DFT results

zinc-blende Si0.5Ge0.5 (F-43m), yttrium on the silicon site, an ordered alloy, net spin 1 μB at charge 0 and 0 μB at charge -1; r2SCAN (remark: such values missed their lab check); emission FWHM at 0 K for electron capture in charge state 0: 0.06 eV
reaction SiH4* → SiH3* + H* on Ni/Si-terminated NiSi(111) precovered with 1.3 (Cp) per nm², 1.54 nm² cell; rev-vdW-DF2 (remark: not checked against measurements; an adsorbed state may be short-lived); reaction energy at infinite separation of the adsorbed species: -1.28 eV
CsCl-type RhAl(110) / about 10 Å of melt-quenched TaN / CsCl-type RhAl(110) junction, the lowest in energy of 3 small samples, listed from the bottom up, close-packed rows parallel; PBEsol + Landauer transport (remark: the same calculation in r2SCAN missed its lab check on sharp joins of pure metals; a learned potential made the glass); AR: 9.49 fΩ m²; mean electron reflection probability: 80.1 %; ballistic Landauer conductance per unit area: 0.08440 ×10¹⁵ S/m²
amorphous Al2O3 with 7.2 OH per nm², butanal adsorbed, 1.11 nm² cell; transition-state theory on r2SCAN+rVV10 (remark: not checked against measurements; includes a surface proton's move; one patch of a glass that a learned potential made; the slab has a lower form); activation energy for molecular desorption from the Arrhenius equation at 250 °C: 1.07 eV; log10 of the pre-exponential factor for molecular desorption in s⁻¹ at 250 °C: 18.0; base-10 logarithm of the rate constant for desorption of the intact molecule in s⁻¹ at 150 °C: 5.2; base-10 logarithm of the rate constant for desorption of the intact molecule in s⁻¹ at 250 °C: 7.7; base-10 logarithm of the rate constant for desorption of the intact molecule in s⁻¹ at 350 °C: 9.3; base-10 logarithm of the rate constant for desorption of the intact molecule in s⁻¹ at 450 °C: 10.5
zinc-blende GaP (F-43m), copper on the gallium site, charge -2, no free-carrier scattering, 1e20 defects/cm³; PBEsol (partly with r2SCAN force constants) + T-matrix and Boltzmann transport (remark: the same calculation in r2SCAN missed its lab check on dopants that give free carriers; the defect's scattering is probably a little low; the change in the bonds probably reaches beyond the atoms calculated); mean phonon-defect scattering rate at 0.5 THz (force-constant perturbation only): 0.0036 ns⁻¹; mean phonon-defect scattering rate at 1 THz (force-constant perturbation only): 0.063 ns⁻¹; mean phonon-defect scattering rate at 1.5 THz (force-constant perturbation only): 0.45 ns⁻¹; mean phonon-defect scattering rate at 2 THz (force-constant perturbation only): 2.4 ns⁻¹; mean phonon-defect scattering rate at 3 THz (force-constant perturbation only): 16 ns⁻¹
B4C (Cm), arsenic on the carbon site, on the 2a site with 6 B neighbours at a mean 1.74 Å; HSE06 (remark: this method missed its lab check); maximum stable charge state, q_max: 1 e; minimum stable charge state: -1 e
ZrSi2 (Cmcm), Zr on Si's site, the 4c Si site whose nearest neighbor is Si at 2.60 Å; RPBE + defect scattering theory (remark: not checked against measurements); direction-averaged residual resistivity per atomic percent in the dilute limit: 89.9 μΩ cm per at.%
•Ga≡As3 defect near the Al2O3/In0.5Ga0.5As(110) interface, 1.1 Å into the In0.5Ga0.5As from interface 1, the upper (110) face of In0.5Ga0.5As against Al2O3; TASK (remark: one site in one model; one charge is only metastable; the same calculation in HSE06 failed its lab check on Si and SiC); thermodynamic charge-state transition energy (+1/0) from the valence band top of In0.5Ga0.5As: 0.91 eV; thermodynamic charge-state transition energy (+1/-1) from the valence band top of In0.5Ga0.5As: 0.87 eV; thermodynamic charge-state transition energy (0/-1) from the valence band top of In0.5Ga0.5As: 0.84 eV
sp²-bonded amorphous BN, reaction B-N + H2 → B-H + H-N of one molecule with one B-N bond, at one 1.48 Å bond picked for a low transition state, with the attacked B bonded to 3 N, and the leaving N to 3 B at angles of 102° and 143° to the bond; rev-vdW-DF2 on r2SCAN+rVV10 geometries (remark: the same calculation in r2SCAN+rVV10 missed its lab check on reaction energies; the glass is a bond-switching model; other bonds change too); energy change on reaction, starting from the free gas and the gas-free glass (negative when favoured): -1.51 eV
tetragonal (P42/nmc) ZrO2 with N on 3.12% of the anion sites and F on 3.12% of the anion sites, stress-free, Zr32O60N2F2 cell; r2SCAN+rVV10 (remark: not checked against measurements); pseudocubic short-axis length: 5.093 angstrom; middle pseudocubic lattice parameter: 5.093 angstrom; pseudocubic long-axis length: 5.208 angstrom
gaseous WSCl, name: chlorosulfidotungsten; ωB97X-D3(BJ); ZPVE: 0.064 eV
ethyl alcohol adsorbed on an uncovered tantalum (110) surface, coverage 0.81 per nm², intact; r2SCAN+rVV10 (remark: at best metastable, as a reacted form is lower in r2SCAN+rVV10); Bader charge on the adsorbate (net, positive for electron loss): -0.09 e; work function change upon adsorption: -0.90 eV
non-crystalline In-Ga oxide of metal composition In:Ga = 3:1, In atom (bonded to 5 O and 1 H; to 6 O without the defect; 2.27 Å from the defect) at interstitial H (charge -1; as H on metal; nearest metals Ga at 1.5 Å, In at 2.3 Å, In at 2.5 Å, In at 3.3 Å and Ga at 3.4 Å); r2SCAN (remark: not checked against measurements; a learned potential made the glass; usually not the lowest form at this charge; includes a lasting rearrangement of the glass; without the cell's charged background, about 0.2 eV higher per unit of positive charge; with the core hole its sign may differ); ΔEB(In 1s, initial state) with respect to the pristine-film In average: 0.11 eV; change in the atom's initial-state In 1s binding energy on introducing the defect: -0.09 eV
the reaction CH3C(CH2)CH2* → tmm* + H* on Mo(111), tmm: trimethylenemethane; r2SCAN+rVV10//rev-vdW-DF2 (remark: not checked against measurements); reaction energy at infinite separation of the adsorbed species: -0.50 eV
Si-doped m-HfO2 (P21/c), 6.25 cat% Si, stress-free, one quasi-random Hf30Si2O64 cell; r2SCAN (remark: not checked against measurements); pseudocubic short-axis length: 5.108 angstrom; middle pseudocubic lattice parameter: 5.119 angstrom; pseudocubic long-axis length: 5.342 angstrom
gaseous GeCpCl3⁻, doublet, anion of: trichloro(cyclopentadienyl)germane; ωB97X-D3(BJ); minimum Hirshfeld spin population on any Cl atom: 0.07; highest Cl Hirshfeld spin population: 0.21
Zn interstitial in a-Si3N4, charge +2, Fermi level at mid-gap, mean over cells' lowest sites; DD-PBE0 on r2SCAN geometries (remark: not checked against measurements; a learned potential made the glass; the guest binds to a flaw of the glass in some cells); incorporation energy relative to an isolated Zn atom: -0.03 eV
Si36O75H6 model of amorphous SiO2 with a 1:6 OH-to-Si ratio, reaction Si-OH + H2O → Si-OH + H2O of one molecule with one Si-OH bond, at one 1.61 Å bond picked for a low transition state, with the attacked Si bonded to 4 O, and the leaving O to 1 H and 1 Si at an angle of 120° to the bond; rev-vdW-DF2 on r2SCAN+rVV10 geometries (remark: not checked against measurements; the glass is a bond-switching model); relative energy ΔE of the reactant complex (free gas + empty glass = 0): -0.83 eV
the gas-phase dissociation Si(OH)2(OMe)2 → Si(OH)2(OMe) + OCH3; B2GP-PLYP-D3(BJ)//ωB97X-D3(BJ) (remark: not checked against measurements); ΔE_diss(0 K): 5.30 eV
amorphous 1:3:2 indium-gallium-zinc oxide, O atom (bonded to 1 In and 2 Ga; 3.35 Å from the defect) at an O vacancy holding one H (charge -1; as H on metal; the missing O was bonded to 2 In and 1 Ga; nearest metals In at 1.4 Å, In at 1.8 Å, Ga at 2.3 Å, Zn at 3.4 Å and Zn at 3.4 Å); HSE06 on r2SCAN geometries (remark: such values missed their lab check; a learned potential made the glass; metals trap two of the electrons, and in HSE06 such forms are almost never as stable as charge +1); nuclear quadrupole coupling constant C_Q of ¹⁷O: 5.63 MHz
amorphous In-Ga-Zn oxide (In:Ga:Zn = 10:1:1), O atom (neighbours In at 2.11 Å (which has 5 O), In at 2.19 Å (6 O), In at 2.24 Å (5 O), In at 2.33 Å (6 O)), defect-free, quenched sample 1; LAK ΔSCF on r2SCAN geometries (remark: not checked against measurements; a learned potential made the glass); XPS chemical shift ΔEb of the O 1s level relative to its mean in the defect-free film: 0.02 eV
monoclinic ZrO2, phosphorus in an interstitial position, with the pure elements as reservoirs; HSE06 (remark: a lower state may be missing; not checked against measurements); formation energy ΔEf with the Fermi level at the center of the bandgap: 2.03 eV; q minimizing the formation energy E_f(q) at EF = Eg/2 above the VBM: 3 e; E_form at the VBM (q = +3): -5.87 eV; E_form at the VBM (q = +1): 0.59 eV; E_form at the VBM (q = -1): 8.89 eV; E_form at the VBM (q = -3): 17.66 eV
AlSb (F-43m), antiphase domain boundary on (110), under 2% tensile biaxial strain in the plane, repeated every 30 Å; r2SCAN (remark: not checked against measurements); computed band-gap shrinkage: 0.293 eV; VBM shift relative to the perfect crystal: 0.236 eV; CBM shift relative to the perfect crystal: -0.058 eV
wz-GaN with a cation-site In concentration of 16.7%, (0001) film at +1% biaxial strain, one quasi-random Ga40In8N48 cell, single domain; r2SCAN (remark: the same calculation in r2SCAN+rVV10 missed its lab check); effective piezoelectric coefficient d33,f of a clamped film along the film normal: 2.82 pm/V
FeSi-type RuSi (P213), chromium in an interstitial position; r2SCAN; shortest Cr–Si bond length, q = +4: 2.13 angstrom; shortest Cr–Si bond length, q = +3: 2.16 angstrom
gas-phase dissociative ionization e⁻ + AsH2(iPr) → AsH(iPr) + H⁺ + 2 e⁻; ωB97M-V//ωB97X-D3(BJ) (remark: not checked against measurements); thermodynamic energy threshold E_thr at 0 K: 16.52 eV
4H-SiC, missing silicon atom, 4H polytype, charge -1, spin 3/2, on the hexagonal site of Si, about C3v symmetry, nucleus: C with 4 Si at 1.88 to 1.91 Å, 2.96 Å from the atom with the most spin, mean of 3 alike; PBEsol on HSE06 geometries; A_iso(¹³C): 4.83 MHz; ¹³C anisotropic hyperfine parameter b (A∥ = a + 2b): 1.25 MHz; net unpaired spin inside the atomic Voronoi polyhedron: 0.035 electrons
non-crystalline HfO2 with 6.7 surface OH groups per square nanometer, reaction [C5H7O2]* + Ru(tmm)(CO)3 → [C5H7O2]Ru(tmm)(CO)2* + CO (Ru(tmm)(CO)3 = tricarbonyl(trimethylenemethane)ruthenium) at a full inhibitor layer of acetylacetone (enol) (bound by Hacac + OH* → C5H7O2* + H2O; 3.3 per nm²), 1.19 nm² cell, gas at 10 Pa; transition-state theory on optB88-vdW//r2SCAN+rVV10 (remark: not checked against measurements; one patch of a glass that a learned potential made; with estimated vibrations); kB T² d ln k/dT for the reaction from the adsorbed state at 250 °C: 2.18 eV; decadic logarithm of the rate coefficient in s⁻¹ for reaction out of the adsorbed state at 250 °C: -7.8; log10 of the rate constant of the reverse reaction in s⁻¹ at 250 °C: 8.8; log10 of the reaction probability at 250 °C: -19.5
initially bare Pt(111), after adsorbing 3.7 I per nm², 0.80 nm² cell; r2SCAN+rVV10 (remark: r2SCAN+rVV10's magnetism here may be an artefact; this method missed its lab check on level shifts); work function (WF): 4.49 eV; shift in work function (ΔΦ) caused by the surface modification: -1.31 eV
amorphous InGaZnO4 of low density (4.75 g/cm³), Ga atom (bonded to 4 O; 2.85 Å from the defect) at interstitial H (charge -1; as a hydroxyl; nearest metals In at 2.7 Å, In at 2.8 Å, In at 2.8 Å, Ga at 2.8 Å and Ga at 2.9 Å); LAK on r2SCAN geometries (remark: such values missed their lab check; a learned potential made the glass; it may ionize in a larger cell; metals trap two of the electrons, and in HSE06 such forms are almost never as stable as charge +1; includes a lasting rearrangement of the glass); nuclear quadrupole coupling constant C_Q of ⁷¹Ga: -10.4 MHz
the reaction Ru(cyclo[C(CHCH3)CHCHCHCH])(dmpd)* → Ru(dmpd)* + cyclo[C(CHCH3)CHCHCHCH]* on Ru(0001), dmpd: 2,4-dimethylpentadienyl; RPBE//rev-vdW-DF2 (remark: this method puts whole depositions too far uphill); reaction energy at infinite separation of the adsorbed species: -0.68 eV
gas-phase reaction [ZrEt4]2 → 2 ZrEt4; ωB97M-V//PBE0-D3(BJ) (remark: not checked against measurements); reaction enthalpy for dissociation at 298 K: 80.8 kJ mol⁻¹; G(products) − G(reactants) at 298 K and 1 bar: -8 kJ mol⁻¹; G(products) − G(reactants) at 500 K and 1 bar: -62 kJ mol⁻¹; G(products) − G(reactants) at 700 K and 1 bar: -114 kJ mol⁻¹